{"formula": "IGZO", "sg": "P2/m", "case": "substitutional Se impurity at the O site, Ga and Zn ordered in rows, charge +3, spin 1/2, on the O site with 1 Ga and 3 In at a mean 2.15 Å, about C1 symmetry, nucleus: In with 5 O at 2.08 to 2.25 Å and 1 Se at 2.89 Å, 2.89 Å from the atom with the most spin", "xc": "HSE06", "remark": "this charge is never the stable one", "¹¹⁵In nuclear quadrupole coupling constant [MHz]": 209, "EFG asymmetry (V_xx − V_yy)/V_zz": 0.48, "net spin within the atom's Voronoi cell [electrons]": 0.009, "N_s↑ − N_s↓ in the atom's PAW sphere [electrons]": 0.001, "atomic p spin population ρ_p (PAW sphere) [electrons]": 0.001, "d-projected spin magnetization within the atom's PAW sphere [electrons]": 0.001}
{"formula": "bixbyite In2O3", "sg": "Ia-3", "case": "N on O's site, charge 0, spin 1/2, about C1 symmetry, nucleus: In with 5 O at 2.10 to 2.21 Å and 1 N at 2.48 Å, 2.48 Å from the atom with the most spin", "xc": "DD-PBE0 on HSE06 geometries", "¹¹⁵In nuclear quadrupole coupling constant [MHz]": -114, "net spin within the atom's Voronoi cell [electrons]": 0.018}